First-principles data

DFT (r2SCAN) gives Si: silicon with 1 O and 2 H added, and 1 Si removed, structure 646e57 an energy relative to the starting structure of -0.22 eV.